{"formula": "amorphous SiO2 with 4.1 F atoms/nm²", "case": "C atom (bonded to 2 H, N and C; one of 4 alike) of intact adsorbed Hf(NEtMe)4, adsorption density 0.69 nm⁻²", "xc": "r²SCAN ΔSCF on r²SCAN+rVV10 geometries", "remark": "its lab check passed, but had no case like this; one small patch, and a learned potential made the glass; the surface is metastable, as it has a lower form", "C 1s binding energy (referenced to the vacuum level of the adsorbate-free surface, calibrated to one measured line) [eV]": 291.30}